Calculated properties

[r2SCAN] FePt2 (P-62m, No. 189): ratio of absorption cross-section to particle volume for a small sphere suspended in water at wavelengths of 400 to 700 nm = 11 μm²/μm³, ratio of absorption cross-section to particle volume for a small sphere suspended in water at wavelengths of 700 to 1350 nm = 4.2 μm²/μm³